| formula | system | method | remark | result |
|---|---|---|---|---|
| gaseous Co(NO) | name: nitrosylcobalt | binary-encounter-Bethe (BEB) theory on G0W0 levels//ωB97X-D3(BJ) | not checked against measurements; a ground state's spin is unsure; spin-contaminated; lacks the spin-orbit correction | total electron-impact ionization cross section at 8 eV 0.0544 Å²; total electron-impact ionization cross section at 10 eV 0.407 Å²; total electron-impact ionization cross section at 12 eV 0.927 Å²; total electron-impact ionization cross section at 15 eV 1.73 Å²; total electron-impact ionization cross section at 20 eV 3.12 Å²; total electron-impact ionization cross section at 30 eV 5.17 Å² |
| gaseous Rh(C5Me5)(cod) | name: (1,5-cyclooctadiene)(pentamethylcyclopentadienyl)rhodium | binary-encounter-Bethe (BEB) theory on G0W0 levels//ωB97X-D3(BJ) | not checked against measurements | total electron-impact ionization cross section at 8 eV 0.574 Å²; total electron-impact ionization cross section at 10 eV 2.68 Å²; total electron-impact ionization cross section at 12 eV 5.49 Å²; total electron-impact ionization cross section at 15 eV 12.0 Å²; total electron-impact ionization cross section at 20 eV 24.7 Å²; total electron-impact ionization cross section at 30 eV 42.4 Å² |
| gaseous ZrCl2(NEtMe) | name: dichloro(ethylmethylamido)zirconium | binary-encounter-Bethe (BEB) theory on G0W0 levels//ωB97X-D3(BJ) | not checked against measurements | total electron-impact ionization cross section at 8 eV 0.160 Å²; total electron-impact ionization cross section at 10 eV 0.578 Å²; total electron-impact ionization cross section at 12 eV 1.31 Å²; total electron-impact ionization cross section at 15 eV 4.23 Å²; total electron-impact ionization cross section at 20 eV 9.53 Å²; total electron-impact ionization cross section at 30 eV 16.7 Å² |
| gaseous RhCp(CO)(NMe3) | name: carbonyl(cyclopentadienyl)(trimethylamine)rhodium | binary-encounter-Bethe (BEB) theory on G0W0 levels//ωB97X-D3(BJ) | not checked against measurements | total electron-impact ionization cross section at 8 eV 0.689 Å²; total electron-impact ionization cross section at 10 eV 2.25 Å²; total electron-impact ionization cross section at 12 eV 4.13 Å²; total electron-impact ionization cross section at 15 eV 7.63 Å²; total electron-impact ionization cross section at 20 eV 14.8 Å²; total electron-impact ionization cross section at 30 eV 25.3 Å² |
| gaseous Zr(NEt2) | name: (diethylamido)zirconium | binary-encounter-Bethe (BEB) theory on G0W0 levels//ωB97X-D3(BJ) | not checked against measurements; a ground state's spin is unsure | total electron-impact ionization cross section at 8 eV 2.07 Å²; total electron-impact ionization cross section at 10 eV 3.88 Å²; total electron-impact ionization cross section at 12 eV 5.46 Å²; total electron-impact ionization cross section at 15 eV 7.93 Å²; total electron-impact ionization cross section at 20 eV 12.3 Å²; total electron-impact ionization cross section at 30 eV 17.7 Å² |
| gaseous Sc(MeCp) | name: (methylcyclopentadienyl)scandium | binary-encounter-Bethe (BEB) theory on G0W0 levels//ωB97X-D3(BJ) | not checked against measurements | total electron-impact ionization cross section at 8 eV 1.47 Å²; total electron-impact ionization cross section at 10 eV 2.94 Å²; total electron-impact ionization cross section at 12 eV 4.38 Å²; total electron-impact ionization cross section at 15 eV 6.73 Å²; total electron-impact ionization cross section at 20 eV 10.8 Å²; total electron-impact ionization cross section at 30 eV 16.1 Å² |
| gaseous Ag(PMe3) | name: (trimethylphosphine)silver | binary-encounter-Bethe (BEB) theory on G0W0 levels//ωB97X-D3(BJ) | not checked against measurements | total electron-impact ionization cross section at 8 eV 1.57 Å²; total electron-impact ionization cross section at 10 eV 2.44 Å²; total electron-impact ionization cross section at 12 eV 3.47 Å²; total electron-impact ionization cross section at 15 eV 5.60 Å²; total electron-impact ionization cross section at 20 eV 9.84 Å²; total electron-impact ionization cross section at 30 eV 15.5 Å² |
| gaseous RhCp(C2H4)2 | name: (cyclopentadienyl)bis(ethylene)rhodium | binary-encounter-Bethe (BEB) theory on G0W0 levels//ωB97X-D3(BJ) | not checked against measurements | total electron-impact ionization cross section at 8 eV 0.157 Å²; total electron-impact ionization cross section at 10 eV 1.38 Å²; total electron-impact ionization cross section at 12 eV 3.35 Å²; total electron-impact ionization cross section at 15 eV 7.06 Å²; total electron-impact ionization cross section at 20 eV 13.8 Å²; total electron-impact ionization cross section at 30 eV 23.3 Å² |
| gaseous Al(EtCp)Me | name: (ethylcyclopentadienyl)(methyl)aluminium | binary-encounter-Bethe (BEB) theory on G0W0 levels//ωB97X-D3(BJ) | not checked against measurements | total electron-impact ionization cross section at 8 eV 0.492 Å²; total electron-impact ionization cross section at 10 eV 1.34 Å²; total electron-impact ionization cross section at 12 eV 2.62 Å²; total electron-impact ionization cross section at 15 eV 5.41 Å²; total electron-impact ionization cross section at 20 eV 10.9 Å²; total electron-impact ionization cross section at 30 eV 18.5 Å² |
| gaseous Cr(CO)4(N2) | name: tetracarbonyl(dinitrogen)chromium | binary-encounter-Bethe (BEB) theory on Hartree-Fock orbitals with an ωB97M-V threshold | not checked against measurements; its ionization threshold is unsure | total electron-impact ionization cross section at 8 eV 0.0314 Å²; total electron-impact ionization cross section at 10 eV 0.417 Å²; total electron-impact ionization cross section at 12 eV 0.948 Å²; total electron-impact ionization cross section at 15 eV 1.64 Å²; total electron-impact ionization cross section at 20 eV 3.62 Å²; total electron-impact ionization cross section at 30 eV 8.66 Å² |
| gaseous Hf(allyl)(NMe2)3 | name: (allyl)tris(dimethylamido)hafnium | binary-encounter-Bethe (BEB) theory on Hartree-Fock orbitals with an ωB97M-V threshold | not checked against measurements | total electron-impact ionization cross section at 8 eV 0.191 Å²; total electron-impact ionization cross section at 10 eV 1.13 Å²; total electron-impact ionization cross section at 12 eV 2.53 Å²; total electron-impact ionization cross section at 15 eV 5.53 Å²; total electron-impact ionization cross section at 20 eV 12.8 Å²; total electron-impact ionization cross section at 30 eV 23.7 Å² |
| gaseous GaMe(vinyl) | name: methyl(vinyl)gallium | binary-encounter-Bethe (BEB) theory on G0W0 levels//ωB97X-D3(BJ) | not checked against measurements | total electron-impact ionization cross section at 8 eV 0.119 Å²; total electron-impact ionization cross section at 10 eV 0.455 Å²; total electron-impact ionization cross section at 12 eV 1.19 Å²; total electron-impact ionization cross section at 15 eV 2.56 Å²; total electron-impact ionization cross section at 20 eV 5.26 Å²; total electron-impact ionization cross section at 30 eV 8.89 Å² |
| gaseous Cu(nacnac)(CNMe) | name: (N,N'-dimethyl-2,4-pentanediiminato)(methyl isocyanide)copper | binary-encounter-Bethe (BEB) theory on G0W0 levels//ωB97X-D3(BJ) | not checked against measurements | total electron-impact ionization cross section at 8 eV 0.668 Å²; total electron-impact ionization cross section at 10 eV 1.84 Å²; total electron-impact ionization cross section at 12 eV 3.31 Å²; total electron-impact ionization cross section at 15 eV 6.66 Å²; total electron-impact ionization cross section at 20 eV 13.9 Å²; total electron-impact ionization cross section at 30 eV 24.5 Å² |
| gaseous Cr(C2H4)(CO)5 | name: pentacarbonyl(ethylene)chromium | binary-encounter-Bethe (BEB) theory on G0W0 levels//ωB97X-D3(BJ) | not checked against measurements | total electron-impact ionization cross section at 8 eV 0.0357 Å²; total electron-impact ionization cross section at 10 eV 0.671 Å²; total electron-impact ionization cross section at 12 eV 1.38 Å²; total electron-impact ionization cross section at 15 eV 2.70 Å²; total electron-impact ionization cross section at 20 eV 7.14 Å²; total electron-impact ionization cross section at 30 eV 14.9 Å² |
| gaseous Mg(tBu)2 | name: bis(tert-butyl)magnesium | binary-encounter-Bethe (BEB) theory on G0W0 levels//ωB97X-D3(BJ) | not checked against measurements | total electron-impact ionization cross section at 8 eV 0.115 Å²; total electron-impact ionization cross section at 10 eV 0.899 Å²; total electron-impact ionization cross section at 12 eV 2.02 Å²; total electron-impact ionization cross section at 15 eV 5.08 Å²; total electron-impact ionization cross section at 20 eV 11.7 Å²; total electron-impact ionization cross section at 30 eV 20.6 Å² |
| gaseous TaCl(NH2) | name: amidochlorotantalum | binary-encounter-Bethe (BEB) theory on G0W0 levels//ωB97X-D3(BJ) | not checked against measurements; a ground state's spin is unsure; spin-contaminated | total electron-impact ionization cross section at 8 eV 0.282 Å²; total electron-impact ionization cross section at 10 eV 1.20 Å²; total electron-impact ionization cross section at 12 eV 2.11 Å²; total electron-impact ionization cross section at 15 eV 4.08 Å²; total electron-impact ionization cross section at 20 eV 6.93 Å²; total electron-impact ionization cross section at 30 eV 10.3 Å² |
| gaseous SiH2(NCMe) | name: (acetonitrile)dihydridosilicon | binary-encounter-Bethe (BEB) theory on G0W0 levels//ωB97X-D3(BJ) | not checked against measurements | total electron-impact ionization cross section at 8 eV 0.289 Å²; total electron-impact ionization cross section at 10 eV 1.18 Å²; total electron-impact ionization cross section at 12 eV 2.16 Å²; total electron-impact ionization cross section at 15 eV 3.61 Å²; total electron-impact ionization cross section at 20 eV 6.07 Å²; total electron-impact ionization cross section at 30 eV 9.40 Å² |
| gaseous Fe(CO)3(NMe3) | name: tricarbonyl(trimethylamine)iron | binary-encounter-Bethe (BEB) theory on G0W0 levels//ωB97X-D3(BJ) | not checked against measurements | total electron-impact ionization cross section at 8 eV 0.268 Å²; total electron-impact ionization cross section at 10 eV 0.976 Å²; total electron-impact ionization cross section at 12 eV 1.70 Å²; total electron-impact ionization cross section at 15 eV 3.03 Å²; total electron-impact ionization cross section at 20 eV 7.77 Å²; total electron-impact ionization cross section at 30 eV 15.4 Å² |
| gaseous Cu(acac)(PMe3) | name: (acetylacetonato)(trimethylphosphine)copper | binary-encounter-Bethe (BEB) theory on G0W0 levels//ωB97X-D3(BJ) | not checked against measurements | total electron-impact ionization cross section at 8 eV 0.109 Å²; total electron-impact ionization cross section at 10 eV 0.936 Å²; total electron-impact ionization cross section at 12 eV 2.10 Å²; total electron-impact ionization cross section at 15 eV 5.01 Å²; total electron-impact ionization cross section at 20 eV 12.1 Å²; total electron-impact ionization cross section at 30 eV 22.4 Å² |
| gaseous AlMe2(PH3) | name: dimethyl(phosphine)aluminium | binary-encounter-Bethe (BEB) theory on G0W0 levels//ωB97X-D3(BJ) | not checked against measurements | total electron-impact ionization cross section at 8 eV 0.626 Å²; total electron-impact ionization cross section at 10 eV 1.28 Å²; total electron-impact ionization cross section at 12 eV 2.25 Å²; total electron-impact ionization cross section at 15 eV 4.24 Å²; total electron-impact ionization cross section at 20 eV 8.15 Å²; total electron-impact ionization cross section at 30 eV 13.0 Å² |
| gaseous Ir(iPr-amd)(CO) | name: carbonyl(N,N'-diisopropylacetamidinato)iridium | binary-encounter-Bethe (BEB) theory on G0W0 levels//ωB97X-D3(BJ) | not checked against measurements | total electron-impact ionization cross section at 8 eV 0.493 Å²; total electron-impact ionization cross section at 10 eV 2.00 Å²; total electron-impact ionization cross section at 12 eV 3.76 Å²; total electron-impact ionization cross section at 15 eV 7.63 Å²; total electron-impact ionization cross section at 20 eV 15.9 Å²; total electron-impact ionization cross section at 30 eV 27.6 Å² |
| gaseous MoO(NMe2)2 | name: bis(dimethylamido)oxomolybdenum | binary-encounter-Bethe (BEB) theory on G0W0 levels//ωB97X-D3(BJ) | not checked against measurements | total electron-impact ionization cross section at 8 eV 0.534 Å²; total electron-impact ionization cross section at 10 eV 1.37 Å²; total electron-impact ionization cross section at 12 eV 2.54 Å²; total electron-impact ionization cross section at 15 eV 4.98 Å²; total electron-impact ionization cross section at 20 eV 10.1 Å²; total electron-impact ionization cross section at 30 eV 17.5 Å² |
| gaseous Fe(CO)3(NCMe) | name: (acetonitrile)tricarbonyliron | binary-encounter-Bethe (BEB) theory on Hartree-Fock orbitals with an ωB97M-V threshold | not checked against measurements | total electron-impact ionization cross section at 8 eV 0.246 Å²; total electron-impact ionization cross section at 10 eV 0.619 Å²; total electron-impact ionization cross section at 12 eV 1.09 Å²; total electron-impact ionization cross section at 15 eV 1.84 Å² |
| gaseous MoCl3(PMe3) | name: trichloro(trimethylphosphine)molybdenum | binary-encounter-Bethe (BEB) theory on G0W0 levels//ωB97X-D3(BJ) | not checked against measurements; a ground state's spin is unsure | total electron-impact ionization cross section at 8 eV 0.0727 Å²; total electron-impact ionization cross section at 10 eV 0.546 Å²; total electron-impact ionization cross section at 12 eV 1.73 Å²; total electron-impact ionization cross section at 15 eV 5.72 Å²; total electron-impact ionization cross section at 20 eV 12.8 Å²; total electron-impact ionization cross section at 30 eV 22.1 Å² |
| gaseous Si(NEt2) | name: (diethylamido)silicon | binary-encounter-Bethe (BEB) theory on G0W0 levels//ωB97X-D3(BJ) | not checked against measurements | total electron-impact ionization cross section at 8 eV 0.429 Å²; total electron-impact ionization cross section at 10 eV 1.05 Å²; total electron-impact ionization cross section at 12 eV 2.00 Å²; total electron-impact ionization cross section at 15 eV 3.92 Å²; total electron-impact ionization cross section at 20 eV 7.93 Å²; total electron-impact ionization cross section at 30 eV 13.5 Å² |
| gaseous CuCp(C2Me2) | name: (2-butyne)(cyclopentadienyl)copper | binary-encounter-Bethe (BEB) theory on G0W0 levels//ωB97X-D3(BJ) | not checked against measurements | total electron-impact ionization cross section at 8 eV 0.239 Å²; total electron-impact ionization cross section at 10 eV 0.999 Å²; total electron-impact ionization cross section at 12 eV 2.10 Å²; total electron-impact ionization cross section at 15 eV 4.46 Å²; total electron-impact ionization cross section at 20 eV 9.57 Å²; total electron-impact ionization cross section at 30 eV 17.3 Å² |
| gaseous TiEtCl2 | name: dichloro(ethyl)titanium | binary-encounter-Bethe (BEB) theory on Hartree-Fock orbitals with an ωB97M-V threshold | not checked against measurements | total electron-impact ionization cross section at 8 eV 0.00326 Å²; total electron-impact ionization cross section at 10 eV 0.129 Å²; total electron-impact ionization cross section at 12 eV 0.415 Å² |
| gaseous HfS | name: hafnium monosulfide | binary-encounter-Bethe (BEB) theory on G0W0 levels//ωB97X-D3(BJ) | not checked against measurements | total electron-impact ionization cross section at 8 eV 0.157 Å²; total electron-impact ionization cross section at 10 eV 1.09 Å²; total electron-impact ionization cross section at 12 eV 2.78 Å²; total electron-impact ionization cross section at 15 eV 4.96 Å²; total electron-impact ionization cross section at 20 eV 7.38 Å²; total electron-impact ionization cross section at 30 eV 9.82 Å² |
| gaseous Rh(SiH3)(CO)2 | name: dicarbonyl(silyl)rhodium | binary-encounter-Bethe (BEB) theory on G0W0 levels//ωB97X-D3(BJ) | not checked against measurements | total electron-impact ionization cross section at 8 eV 0.000688 Å²; total electron-impact ionization cross section at 10 eV 0.535 Å²; total electron-impact ionization cross section at 12 eV 1.59 Å²; total electron-impact ionization cross section at 15 eV 3.68 Å²; total electron-impact ionization cross section at 20 eV 7.22 Å²; total electron-impact ionization cross section at 30 eV 12.4 Å² |
| gaseous YH2 | name: yttrium dihydride | binary-encounter-Bethe (BEB) theory on G0W0 levels//ωB97X-D3(BJ) | not checked against measurements | total electron-impact ionization cross section at 8 eV 0.544 Å²; total electron-impact ionization cross section at 10 eV 1.23 Å²; total electron-impact ionization cross section at 12 eV 2.46 Å²; total electron-impact ionization cross section at 15 eV 3.99 Å²; total electron-impact ionization cross section at 20 eV 5.61 Å²; total electron-impact ionization cross section at 30 eV 6.95 Å² |
| gaseous Ir(NH2)2 | name: diamidoiridium | binary-encounter-Bethe (BEB) theory on G0W0 levels//ωB97X-D3(BJ) | not checked against measurements | total electron-impact ionization cross section at 8 eV 0.00384 Å²; total electron-impact ionization cross section at 10 eV 0.649 Å²; total electron-impact ionization cross section at 12 eV 1.89 Å²; total electron-impact ionization cross section at 15 eV 3.82 Å²; total electron-impact ionization cross section at 20 eV 6.69 Å²; total electron-impact ionization cross section at 30 eV 10.4 Å² |
| gaseous Ru(C2H4)(CO) | name: carbonyl(ethylene)ruthenium | binary-encounter-Bethe (BEB) theory on G0W0 levels//ωB97X-D3(BJ) | not checked against measurements; a ground state's spin is unsure | total electron-impact ionization cross section at 8 eV 0.211 Å²; total electron-impact ionization cross section at 10 eV 1.17 Å²; total electron-impact ionization cross section at 12 eV 2.48 Å²; total electron-impact ionization cross section at 15 eV 4.48 Å²; total electron-impact ionization cross section at 20 eV 8.01 Å²; total electron-impact ionization cross section at 30 eV 12.7 Å² |